First-principles data

[HSEsol] Al₂BaSiTe₆ (space group P1): theoretical bandgap = 2.18 eV
[diffusion Monte Carlo on cohesion (with LDA's fixed nodes)] AsISe (space group C2/m): atomisation energy per atom calculated with diffusion QMC = 2.32 eV per atom
[r2SCAN+U] CoHMnO₄ (space group Pc): bulk modulus = 196 GPa
[r2SCAN+U] Na3UO4 (space group Cmmm): D_calc = 5.67 g/cm3, decomposition energy (negative if stable) = 18 meV/atom
[r²SCAN] Zr-Ni-Al compound ZrNi₄Al₈ (space group I4/mmm): D_calc = 5.04 g/cm3, decomposition energy (negative if stable) = 24 meV/atom, cohesive energy = 4.69 eV per atom, electronic density of states at the Fermi level N(EF) = 0.46 per eV per atom
[r²SCAN] ScZrPt2In (space group P42/mnm): magnetic moment per atom = 0.00 μ_B/atom
[r2SCAN+U] magnesium nickel oxide MgNi₃O₆ (space group R3): E_f = -1.31 eV per atom
[r²SCAN] barium ytterbium oxide BaYb₃O₄ (space group I4/mmm): largest atomic magnetic moment = 0.12 Bohr magnetons
[HSE06] C₂Li₂O₄ (space group P2₁/c): volume = 9.5 Å³ per atom
[HSEsol] Be₄MgSe₄Te (space group P2₁): magnetic moment per atom = 0.00 μ_B/atom
[r²SCAN] sodium silver iodide Na₂AgI₄ (space group P1̄): volume = 34.9 Å³ per atom
[r²SCAN] strontium magnesium nitride SrMgN₂ (space group P6₃/mmc): volume = 13.7 Å³ per atom